Computed values

According to HSE06@PBE, Ga2AlSb3(11-20) (space group P3m1) (8.8 Å film) has an ionization potential of 5.0 eV.
According to PBE, the (11-20) surface of wurtzite CuCl (space group P63mc) (3.8 Å film) has an ionization potential of 4.8 eV.
At the PBEsol level, a (100)-oriented film of HfO2 (hafnium dioxide) (about 7 Å thick) shows an ionization potential of 5.8 eV.
At the PBE0@PBE level, a 2D sheet of germanane (germanium monohydride) (space group P-3m1) (1 layer) shows an ionization potential of 5.5 eV.
According to PBE, half-Heusler HfNiSi(110) (4.0 Å film) has an ionization potential of 3.9 eV.
At the HSE06@PBE level, a 2D sheet of Hf3SSe5 (space group Cm) (2 layers) shows an ionization potential of 6.0 eV.
At the LDA level, a 2D sheet of 3R-MoSSe (2 layers) (remark: doubtful) shows an ionization potential of 4.5 eV.
At the HSE06@PBE level, SrSnS2(010) (space group P2_1/c) (11.7 Å film) shows an ionization potential of 4.2 eV.
According to r2SCAN, a sheet of Mo2SSe2Te (space group P21/m) (1 layer) (remark: doubtful) has an ionization potential of 5.3 eV.
According to PBE, germanium-III(001) (3.6 Å film, hydrogen-capped) has an ionization potential of 5.8 eV.
According to HSE06, GaAl2PAs2(100) (space group Imm2) (8.0 Å film) has an ionization potential of 5.9 eV.
At the RPBE level, InBP2(11-20) (space group R3m) (7.4 Å film) shows an ionization potential of 4.9 eV.
At the MS2 level, the (110) surface of AlSb (space group F-43m) (8.8 Å film) shows an ionization potential of 5.2 eV. As measured, it has an ionisation energy of 5.15 eV (single crystal, (110) face, photoelectric threshold).
At the PBE level, the (110) face of thortveitite (scandium pyrosilicate) (space group C2/m) (5.1 Å film) shows an ionization potential of 7.1 eV.
At the PBEsol level, the (001) surface of TiGeO4 (space group P-421m) (17.6 Å film) shows an ionization potential of 5.8 eV.
At the HSE06 level, ordered AlP0.6As0.4(11-20) (space group R3m) (7.9 Å film) shows an ionization potential of 6.1 eV.
At the PBE+D3(BJ) level, a 2D sheet of ordered In0.5Ga0.5Se (space group Cm) (1 layer) (remark: doubtful) shows an ionization potential of 5.9 eV.
According to PBE, ZrSiC2(11-20) (space group R3m) (8.3 Å film) has an ionization potential of 3.7 eV.
At the PBEsol level, AgO4I(100) (space group I-42m) (10.4 Å film) shows an ionization potential of 6.8 eV.
At the PBE level, a 2D sheet of Ge3Si3P4As2 (remark: doubtful) shows an ionization potential of 5.5 eV.
According to WC, CdSiCTe(11-20) (space group R3m) (3.9 Å film) has an ionization potential of 5.3 eV.
According to PBEsol, a (110)-oriented film of AlAs (aluminium arsenide) (about 14 Å thick, with Sb for the outermost As) has an ionization potential of 4.7 eV.
At the B3LYP level, alpha-cristobalite-like carbon dioxide(001) (8.5 Å film) shows an ionization potential of 10.7 eV.
According to PBE, the (11-20) face of LaLuO3 (lanthanum lutetium oxide) (space group P3m1) (5.6 Å film) has an ionization potential of 4.1 eV.
At the HSE06 level, the (010) surface of Cd3SSeTe (space group Cm) (8.8 Å film) shows an ionization potential of 6.2 eV.
According to PBEsol, zinc blende aluminium nitride(110) (6.2 Å film) has an ionization potential of 5.8 eV. In experiments on AlN (P63mc), the ionisation energy is 9.5 eV (air-exposed epitaxial film, unchanged after sputter and anneal, synchrotron ARUPS).
At the PBE0@PBE level, CuPt-ordered GaP0.5As0.5(11-20) (6.0 Å film) shows an ionization potential of 5.9 eV.
According to HSE06@PBE, 6H-zinc(II) sulfide(10-10) (11.1 Å film) has an ionization potential of 5.9 eV. Experimentally, ZnS (phase not stated) has an ionisation energy of 7.5 eV (photothreshold).
According to PBEsol, HgSnNP(11-20) (space group P3m1) (7.9 Å film) has an ionization potential of 5.0 eV.
According to r2SCAN, the neutral N vacancy in a sheet of BN (boron nitride) (32-atom cell) has an ionization potential of 3.2 eV.
At the r2SCAN+rVV10 level, a 2D sheet of Bi2OS2 (space group P4/nmm) (1 layer) shows an ionization potential of 5.1 eV.
At the LDA level, wurtzite cadmium(II) sulfide(11-20) (4.2 Å film) shows an ionization potential of 6.4 eV. Experimentally, CdS (P63mc) has an ionisation energy of 7.21 eV.